DFT results

| Formula | Symmetry | System | Functional | Formation energy [eV] |
|---|---|---|---|---|
| monoclinic Ta3NbV2C3 | Cm | neutral native vanadium interstitial, 27-atom cell, from the pure elements | PET-OMat-S (machine-learned potential) | 4.17 |